Crystal	Symmetry	System	Functional	Remark	Result	expt.
Ba6Mg19In4	P1	interstitial H	r2SCAN	-	binding energy Eb of one inserted H atom 0.95 eV; ΔV on adding one H atom -9.9 Å³; total magnetic moment of the cell with one extra H atom relative to the pristine cell -0.88 μ_B	-
Na3C26(BH4)2	P3	-	r²SCAN+rVV10	-	heat of formation -0.12 eV atom⁻¹	-
Ti7MoN8	Amm2	-	r2SCAN	-	heat of formation -1.73 eV atom⁻¹	-
Ca7BeNb8F48	P1	-	HSE06	the magnetic order is undecided	magnetic moment 0.06 μB/atom	-
Sc3GeSe2	Immm	(0 0 1) facet	r2SCAN	-	surface energy γ 0.87 J m⁻²	-
Mg16Se13S3	P63/mmc	(11-21) surface	r2SCAN	-	surface energy γ 0.62 J m⁻²	-
Li2Ca2Sn2Te5	P-3m1	-	r²SCAN+rVV10	-	density ρ 4.96 g/cm^3; energy above the convex hull of competing phases 23 meV atom⁻¹; cohesive energy of the solid 3.57 eV atom⁻¹	-
WB4	P63/mmc	(10-12) facet	r2SCAN	-	surface energy γ 3.40 J m⁻²	-
ZnBeTe2	I-42d	(102) surface, slab: large	the study of adsorption in HSE06 (starting from r²SCAN+rVV10's structures)	-	CO adsorption energy (HSE06) -0.68 eV	-
Cu7Al	Fm-3m	neutral Cu vacancy defect, Cu-rich regime	r2SCAN	-	formation energy E_f 1.03 eV	-
K4Mg25	I-43m	-	r2SCAN	-	shear modulus G 11 GPa; Young modulus 29 GPa	-
PbGe5O12	P-31m	-	r²SCAN+rVV10	-	volume per atom 9.9 Å³ per atom	-
LaCuOI2	P21/m	(1 0 3) facet	r2SCAN	-	surface energy γ 0.36 J m⁻²	-
B20 CoSi	P213	-	PBEsol	-	density ρ 6.85 g/cm^3; energy above the convex hull of competing phases -147 meV atom⁻¹; Fermi-level density of states 0.16 per eV per atom	density 6.582 g/cm³ (X-ray)
RaHf3V8O24	P-1	-	HSE06	the magnetic order is undecided	maximum local magnetic moment 0.71 μ_B; magnetization 0.13 T; energy change from FM to the most stable non-FM ordering 0.0 meV per magnetic atom	-
Zn4Ti3Ge3O16	P-1	(1 0 -1) facet	r2SCAN	-	surface energy γ 1.00 J m⁻²	-